Calculated properties

Crystal	Space group	Theory	Theoretical band gap [eV]	observed
GaO	Imm2	r2SCANh	2.8	-
Zn5TeSe4	I-4m2, tetragonal	r2SCANh	2.1	-
K2AgVSe4	Fddd, orthorhombic	r²SCAN	1.2	-
MgGa2SnN4	I-42m, tetragonal	evGW0	2.7	-
AlSe (aluminium monoselenide)	R3m, rhombohedral	DD-r2SCANH with spin-orbit coupling	2.3	-
zinc blende cadmium(II) selenide	-	DD-RSH-CAM with spin-orbit coupling	1.9	band gap = 1.7 eV (sphalerite, 300 K, direct)
Ga4Al2O9	C2/m, monoclinic	r²SCAN	3.6	-
AlSiP3	Pnma	r2SCANh	1.0	-
MgZnO2	Pmc21, orthorhombic	HSE06	3.9	Mg0.5Zn0.5O (alloy): band gap = 4.5 eV (film, metastable solid solution)
scheelite hafnium germanate	-	DD-r2SCANH with spin-orbit coupling	7.2	-
zinc blende magnesium selenide	F-43m, cubic	r2SCANh	3.9	band gap = 4.05 eV (zinc blende, 300 K)
CuMg2InS4	I-42m, tetragonal	DD-RSH-CAM with spin-orbit coupling	3.3	-
CuZnGaSe3	C2221, orthorhombic	r2SCAN+rVV10	0.8	-
TiTa2Se4	C2/m, monoclinic	r2SCAN+rVV10	0.0	-
Y3Hf2N4	C2/m, monoclinic	r²SCAN	0.0	-
Al4TiO8	C2/m	r2SCANh	3.9	-
tetragonal lead(II) tellurite	-	r2SCAN+rVV10	3.1	-
ReTe2 (rhenium ditelluride)	P-1, triclinic	HSE06	0.9	-
BeCdSi2P4	I-4, tetragonal	r²SCAN	1.6	-
TiNb4Se2S2	C2/m, monoclinic	r²SCAN	0.0	-
Sc3BO6	Cmc21, orthorhombic	DD-RSH-CAM	7.1	-
Ta2CoSi2	C2/m, monoclinic	r²SCAN	0.0	-
marcasite lithium superoxide	-	HSE06	2.2	-
orthorhombic barium silicide	-	G0W0 with spin-orbit coupling	1.4	band gap = 1.3 eV (orthorhombic BaSi2 type, 300 K, indirect)